fluorinated ZnO(10-10) in the wurtzite structure, 11.9×10¹⁴ F/cm², ligand transfer F* + AlCl(CH3)2 → CH3* + AlFCl(CH3), which hands CH3 to a top Zn atom (originally bonded to 4 F and 1 O), periodic surface cell, 1.34 nm² in area / RPBE//r2SCAN+rVV10 (remark: not checked against measurements; the surface is metastable, as it has a lower form) / relative energy of the most stable bound configuration found, referenced to the separated reactants: -1.47 eV / E(separated products) − E(most strongly bound state found): 1.27 eV
non-crystalline AlOF, ligand transfer F* + AlCl(CH3)2 → Cl* + AlF(CH3)2, which hands Cl to a top Al atom (originally bonded to 4 F and 2 O), periodic surface cell, 1.39 nm² in area / HSE06-D3(BJ)//r2SCAN+rVV10 (remark: not checked against measurements; one site of one small amorphous model; the starting site has a lower form) / relative energy of the most stable bound configuration found, referenced to the separated reactants: -2.17 eV / E(separated products) − E(most strongly bound state found): 2.35 eV
(100) face of β-ZrF₄, ligand transfer F* + HBr → Br* + HF, which hands Br to a top Zr atom (originally bonded to 6 F), periodic surface cell, 1.54 nm² in area / r2SCAN+rVV10 (remark: not checked against measurements) / relative energy of the most stable bound configuration found, referenced to the separated reactants: -0.75 eV / E(separated products) − E(most strongly bound state found): 0.99 eV